Calculated properties

| Formula | Space group | Method | Density [g/cm³] | Energy above competing phases [meV/atom] | Cohesive energy [eV/atom] | States at Fermi level [per eV per atom] |
|---|---|---|---|---|---|---|
| K3PdBi | Cmcm | DFT (r2SCAN) | 3.85 | 89 | 2.11 | 0.10 |
| CoZn6P4 | P-43m | DFT (r2SCAN) | 5.26 | 223 | 2.52 | 0.19 |